PBEsol+DMFT gives TiSi$_2$C$_3$ [P3m1] (-0.5% biaxial strain parallel to (10-10)) a largest paramagnetic-state d-shell local moment at long times of 0.000 Bohr magnetons and a largest instantaneous d-shell magnetic moment of 1.464 Bohr magnetons. PBEsol+DMFT gives C11b PdZr$_2$ (+3% [110]/[001] shear strain) a largest paramagnetic-state d-shell local moment at long times of 0.023 Bohr magnetons, a largest instantaneous d-shell magnetic moment of 0.796 Bohr magnetons and a quasiparticle mass enhancement factor m*/m$_b$ of 1.010. PBEsol+DMFT gives MoOBr2I2 [C2/m] (+0.75% biaxial strain in the (001) plane) a largest paramagnetic-state d-shell local moment at long times of 0.191 Bohr magnetons, a largest instantaneous d-shell magnetic moment of 1.725 Bohr magnetons and a quasiparticle mass enhancement factor m*/m$_b$ of 1.091. PBEsol+DMFT predicts that PtCo$_4$Sc$_5$ [P4/mmm] has a largest paramagnetic-state d-shell local moment at long times of 0.348 Bohr magnetons, a largest instantaneous d-shell magnetic moment of 1.440 Bohr magnetons and a quasiparticle mass enhancement factor m*/m$_b$ of 1.603. PBEsol+DMFT predicts that FePdOTe [P4/nmm] (under an applied pressure of 3 GPa) has a largest paramagnetic-state d-shell local moment at long times of 2.994 Bohr magnetons and a largest instantaneous d-shell magnetic moment of 3.155 Bohr magnetons. PBEsol+DMFT predicts that LaRh2B2N [I4/mmm] has a largest paramagnetic-state d-shell local moment at long times of 0.017 Bohr magnetons, a largest instantaneous d-shell magnetic moment of 1.226 Bohr magnetons and a quasiparticle mass enhancement factor m*/m$_b$ of 1.031. PBEsol+DMFT gives PdPtMn$_2$ [P4/mmm] (remark: not the ground state) a largest paramagnetic-state d-shell local moment at long times of 3.993 Bohr magnetons and a largest instantaneous d-shell magnetic moment of 4.080 Bohr magnetons. PBEsol+DMFT predicts that NiCoZrSi$_2$ [I-4m2] has a largest paramagnetic-state d-shell local moment at long times of 0.386 Bohr magnetons, a largest instantaneous d-shell magnetic moment of 1.379 Bohr magnetons and a quasiparticle mass enhancement factor m*/m$_b$ of 1.466.